Computed values

compound & system & theory & remark & Arrhenius desorption activation energy of the intact molecule at 250 °C [eV] & base-10 logarithm of the rate constant for desorption of the intact molecule in s⁻¹ at 150 °C & base-10 logarithm of the rate constant for desorption of the intact molecule in s⁻¹ at 250 °C & base-10 logarithm of the rate constant for desorption of the intact molecule in s⁻¹ at 350 °C \\
\hline
methylated amorphous SiO2 with 2.8 Si-CH3/nm² and 1.4 OH/nm² (model of SiOCH) & tricarbonyl(trimethylenemethane)ruthenium adsorbed, supercell area of 1.45 nm² & transition-state theory on HSE06-D3(BJ)//r2SCAN+rVV10 & not checked against measurements; one patch of a glass that a learned potential made; the slab may have a lower form & 0.59 & 10.5 & 11.8 & 12.7 \\